With r2SCAN, we obtain for an O atom (bonded to 2 In and 2 Zn at 1.94 to 2.18 Å) in amorphous InGaZnO4 (cooled at 270 K/ps) (defect-free, quenched sample 6) (remark: such values missed their lab check; a learned potential made the glass) a C_Q(¹⁷O) of 2.50 MHz and an EFG tensor asymmetry of 0.61.